Formula; Symmetry; System; Method; Remark; Result
AlCuIrZr; F4̄3m; -; HSE12s; -; lowest optical phonon frequency at Γ (imaginary shown as negative) 89.48 1/cm
In₂NiSc₃; P4/mmm; -; MS0; doubtful: it includes the strain energy of another functional's geometry; formation energy from the elements -0.54 eV atom⁻¹
V₃ScO₄Br₄; Fmm2; -; r²SCAN+D3(BJ)-ATM; -; "max. atomic spin moment m_s 1.654 μ_B; mixing energy relative to ScOBr and VOBr in the Pmmn structure 5.790 meV atom⁻¹"
BiSbS₃; Pmn2₁; -; SevenNet-0+D3(BJ) (machine-learned potential); -; lowest optical phonon frequency at Γ (imaginary shown as negative) 20.20 1/cm
Mo₂Ti₃Nb₄; P3̄m1; constrained to the Nb₄W₃Mo₂ lattice; DFT-HSE06; -; DOS within ~0.2 eV of E_F 1.117 states/eV per atom
NaAg3Cl3Br; P4/mmm; -; DFT-r2SCAN; -; V/N 22.3 Å3/atom
SnGe₃S₂Se₂; R3m; at 1.5 GPa; DFT-r2SCAN; -; V/N 22.5 Å3/atom
TaPO₅; P4/nmm; -; r²SCAN+D3(BJ); -; static ε_r 11.7
Cd₂Mg₂SeS₃; P1; -; DFT-PBEsol; -; formation energy from the elements -0.93 eV atom⁻¹
PtRh₂Pd; I4̄m2; -; DFT-r2SCAN; -; "mass density 14.65 g cm⁻³; avg. NN distance r_NN 2.729 Å; lattice parameter along the a axis 3.860 Å; lattice parameter c 7.723 Å; mean Pd-site bond distance (CN = 12) 2.730 Å"
ZnBeTe₂; P4̄m2; -; DFT-HSE06; -; computed E_gap 2.57 eV
AgY₂F₈; C2/m; constrained to the La₂AgF₈ lattice; DFT-PBEsol; -; DOS within ~0.4 eV of E_F 0.221 states/eV per atom
Y₂InSc₃N₆; P3m1; -; DFT-PBEsol; without LO-TO splitting; top zone-centre optical mode 605 1/cm
Zn2AlBiO6; R3; -2% biaxial strain in the (11-20) plane; PBE0; -; computed direct band gap 3.330 eV
Mg2NiAg; Fm-3m; -; PET-OMAD-S (machine-learned potential); -; "Hill shear modulus 28.80 GPa; Hill-averaged Young's modulus 77.10 GPa; C11 92.50 GPa; C12 73.15 GPa; C44 57.36 GPa; ν (Hill average) 0.339"
Ru₃Si; Fm3̄m; -; AM05; -; lowest optical phonon frequency at Γ (imaginary shown as negative) 101.8 1/cm
Cr5Te; Cmmm; at 8 GPa; DFT-HSE06; without LO-TO splitting; top zone-centre optical mode 350 1/cm
SnPb₃Se₄; R3̄m; -3% (0001) biaxial strain, out-of-plane dimension fixed; CHGNet 0.3.0 (machine-learned potential); -; "E(ε) − E(0) 13.98 meV atom⁻¹; direction-averaged in-plane stress σ_ip (positive for tension) -2.686 GPa"
Li4Mg3ZnAs4; P-43m; -; SCAN; -; "reciprocal of the direction-averaged inverse hole effective mass 0.278 m_e; mixing energy relative to LiMgAs and LiZnAs in the F4̄3m structure 12.40 meV atom⁻¹"
In₂SeS₅; P1; -; HSE06+D3(BJ); -; computed E_gap 2.01 eV
TlYSSe; P6̄m2; -; r²SCAN+rVV10; -; V/N 27.1 Å3/atom
CdMgGe₂P₃As; P1; +4.5% axial strain in the [010] direction; DFT-HSE06; -; computed direct band gap 1.720 eV
In₈Au₃Ni; Pm3̄m; -; DFT (LDA); -; computed E_gap 0.00 eV
Co₂YP₂; I4/mmm; -; DFT-HSE06; -; bulk modulus K 166 GPa
Al₂Ru; Pnma; -; rSCAN; doubtful: it includes the strain energy of another functional's geometry; E − E(I4/mmm) 73.64 meV atom⁻¹
Sn₂GeSi₉; P3m1; uniaxially strained by +2.4% along [0001], zero transverse strain; r²SCAN-L; -; computed E_gap 0.00 eV
Ca₅Te₃SSe; Cm; -; DFT-HSE06; -; formation energy from the elements -1.98 eV atom⁻¹
AlLaCa₂N; P4/mmm; -; PET-MAD-S 1.6 (machine-learned potential); -; "C44 44.67 GPa; ν (Hill average) 0.222; aggregate compressional wave velocity V_P 5.597 km/s; shear sound speed (polycrystalline) 3.346 km/s; Debye temperature from elastic wave velocities 380.0 K"
VTiB₄; Immm; -; DFT-PBEsol; -; "lowest optical phonon frequency at Γ (imaginary shown as negative) 293.7 1/cm; electron-phonon coupling constant λ 0.231; electron mean free path at 300 K 15.12 nm"
NaLi3Be2S4; Cm; at 8 GPa; DFT-r2SCAN; without LO-TO splitting; top zone-centre optical mode 664 1/cm
TiVMoCu; F-43m; -; DFT-HSE06; -; computed E_gap 0.00 eV
AlWS₃O; P1̄; -; DFT-HSE06; -; V/N 17.9 Å3/atom